Compound & Symmetry & Case & Theory & Remark & Formation energy [eV/atom] \\
\hline
Yb₂RbTlS₂Se₂ & No. 160 & 1 + 1 superlattice & PBEsol+D3(BJ) & doubtful: it includes the strain energy of another functional's geometry & -1.3 \\
KInOSe & No. 25 & - & LAK & doubtful: it includes the strain energy of another functional's geometry & -1.3 \\
NbNI & - & 2D sheet & PBE+D3(BJ) & - & -0.4 \\
InGa₂P₃ & No. 156 & - & MACE-MPA-0 (machine-learned potential) & - & -0.3 \\
CdMg₃Se₄ & No. 8 & - & PET-MAD-S 1.6+D3(BJ) (machine-learned potential) & - & -1.3 \\
BAlSbAs & No. 6 & 3 + 3 superlattice & LDA & - & 0.2 \\
GeZrO₄ & No. 7 & - & r2SCAN & doubtful: it includes the strain energy of another functional's geometry & -2.8 \\
HfZrCN & No. 187 & 4 + 4 superlattice & MACE-MPA-0 (machine-learned potential) & - & -1.3 \\
Ru₂Ni & No. 164 & - & r2SCAN & doubtful: it includes the strain energy of another functional's geometry & 0.2 \\
defect chalcopyrite CdGa2S4 & I-4 & - & PBE+D3(BJ) & doubtful: it includes the strain energy of another functional's geometry & -0.8 \\
MoSTe & - & 2D sheet & r2SCAN+rVV10 & - & -0.5 \\
Sc₂InGaAl₂N₆ & No. 99 & 2 + 2 superlattice & PBEsol & - & -1.0 \\